First-principles data

formula & space group & theory & remark & energy of formation [eV/atom] \\
\hline
ScZnAlO4 & R3m & DFT-PBE & doubtful: it includes the strain energy of another functional's geometry & -2.8 \\